Simulation summary

orthorhombic Sr2Si [Pnma] by r2SCAN + SOC (remark: The undoped crystal's own electrons and holes change the coefficient by 10 μV/K or more up to 10¹⁸ per cm³ at 600 K and up to 10¹⁹ at 900 K, and the second set's often at heavier doping and lower temperature too. Those values, of which some even have their sign reversed, hang on the gap, and on giving electrons and holes the same relaxation time. r2SCAN usually makes a gap too narrow. HSE06 gives these bands a gap of 0.83 eV) -> undoped Seebeck coefficient with scattering by density of states (600 K) -522 μV/K, undoped Seebeck coefficient with scattering by density of states (900 K) -351 μV/K
LaTeF [P6₃/mmc, No. 194] by r2SCAN + SOC (remark: The undoped crystal's own electrons and holes change the coefficient by 10 μV/K or more up to 10¹⁸ per cm³ at 900 K, and the second set's often at heavier doping and lower temperature too. Those values hang on the gap, and on giving electrons and holes the same relaxation time. r2SCAN usually makes a gap too narrow. HSE06 gives these bands a gap of 1.36 eV) -> undoped Seebeck coefficient with scattering by density of states (600 K) -469 μV/K, undoped Seebeck coefficient with scattering by density of states (900 K) -362 μV/K